{"formula": "TaWGeSi3", "sg": "P4mm", "case": "+1.6% biaxial strain in the (100) plane, other dimensions held", "xc": "rev-vdW-DF2", "near-Fermi-level density of states (DOS, window half-width ≈ 0.2 eV) [states/eV per atom]": 0.240}
{"formula": "HgGa2SeTe3", "sg": "P1, triclinic", "xc": "LDA", "theoretical energy gap [eV]": 0.62}
{"formula": "ZrMn2O6", "sg": "P-31m, trigonal", "xc": "r2SCAN+rVV10", "remark": "not the ground state", "largest local magnetic moment (spin contribution) [Bohr magnetons]": 2.602}
{"formula": "ScPt2Zn2Ga2", "sg": "R-3m, rhombohedral", "xc": "PET-MAD-S 1.6 (machine-learned potential)", "V/N [Å3/atom]": 16.3}